{"formula": "orthorhombic NiPdO2", "sg": "Pmmm, no. 47", "case": "temperature: 300", "xc": "Boltzmann equation in the hybrid HSE06", "HSE06 lattice thermal conductivity κ_lat at 300 K, averaged over x, y and z [W/m·K]": 122.4, "κL along the lowest-κ direction at 300 K (HSE06, BTE) [W/m·K]": 104.48, "max-to-min anisotropy ratio of the phonon thermal conductivity at 300 K from HSE06 BTE calculations": 1.27, "HSE06 mean relative line width of the phonon modes at 300 K from the Peierls-Boltzmann equation [%]": 0.37, "wave-like tunneling fraction of κL at 300 K from the Boltzmann transport equation with HSE06 [%]": 0.05}
{"formula": "Sc3S4", "sg": "C2/m", "case": "start: r²SCAN", "xc": "G₀W₀@r²SCAN", "hot-electron lifetime at 2 eV (G0W0) [fs]": 1.9, "inelastic mean free path of electrons at 2 eV from one-shot GW [nm]": 0.3, "inelastic mean free path of electrons at 5 eV from one-shot GW [nm]": 0.7}
{"formula": "hexagonal TiNbN2", "sg": "P6_3/mmc, no. 194", "xc": "r²SCAN", "remark": "the magnetic order is undecided", "maximum local moment m_max [μ_B]": 0.23, "saturation magnetisation μ_0M_s [T]": 0.00, "Fermi-level spin polarization magnitude [%]": 0.00, "energy by which FM order is favored over the best competing order [meV per magnetic atom]": -1}
{"formula": "Ba3LaZr2Ti2N8", "sg": "Cm", "xc": "r²SCAN+rVV10", "minimum ħω_p over polarizations [eV]": 1.74, "ωp,mid/ωp,max (principal values)": 0.96, "solar-weighted absorptance of a planar surface [%]": 75, "visible light transmittance of a film 10 nm thick [%]": 74, "negative of the ratio of the real to the imaginary part of the permittivity at 1550 nm": 1.70, "optical reflectance for 1550 nm light [%]": 52}
{"formula": "dolomite-type MgSn(BO3)2(10-17)", "xc": "r²SCAN", "γ_surf [J m⁻²]": 1.14}
{"formula": "tetragonal Sr3La2Bi2Sc2O7", "sg": "I4/mmm, no. 139", "xc": "r²SCAN", "minimum ħω_p over polarizations [eV]": 0.02, "ωp,mid/ωp,max (principal values)": 1, "solar-weighted absorptance of a planar surface [%]": 56, "visible light transmittance of a film 10 nm thick [%]": 95, "negative of the ratio of the real to the imaginary part of the permittivity at 633 nm": 0.00, "optical reflectance for 633 nm light [%]": 25}
{"formula": "tetragonal Y5Ir3", "sg": "P4/ncc, no. 130", "xc": "r²SCAN", "magnetic moment [μB per atom]": 0.00}
{"formula": "monoclinic Cs4ZnBeSn2Te8", "sg": "Cc, no. 9", "xc": "HSE06", "computed band gap [eV]": 1.16}
{"formula": "cubic LiScAu6", "sg": "Fm-3m, no. 225", "xc": "Meep, on r²SCAN", "wire-grid polarizer extinction ratio at 193 nm [dB]": 12.4, "wire-grid transmittance T at λ = 193 nm [%]": 24}
{"formula": "cubic Nb3W", "sg": "Fm-3m, no. 225", "xc": "PBEsol", "heat of formation [eV per atom]": -0.03}
{"formula": "orthorhombic WMn3B4", "sg": "Amm2, no. 38", "xc": "r²SCAN", "maximum local moment m_max [μ_B]": 2.59, "saturation magnetisation μ_0M_s [T]": 0.00, "Fermi-level spin polarization magnitude [%]": 0.00, "energy by which FM order is favored over the best competing order [meV per magnetic atom]": -28}
{"formula": "trigonal AlSi2C2N", "sg": "P3m1, no. 156", "xc": "r²SCAN+rVV10", "ρ [g/cm^3]": 3.24, "ΔE vs. competing phases [meV/atom]": 42, "atomization energy per atom [eV per atom]": 6.33}